Calculated properties

Within PET-OMat-S (machine-learned potential), monoclinic Nb1 O8 Ta1 V2 [C2/m] (biaxially strained by +3% in the (100) plane) is found to have a volume of 11.8 Å3/atom.

orthorhombic Al2 Nb1 Ru3 [Cmmm] (ε_[001] = +1.2%, uniaxial) was studied in PBEsol, where its distance from niobium to the furthest atom in its first coordination sphere equals 2.646 Å and its avg. transverse strain εT equals -0.337 %.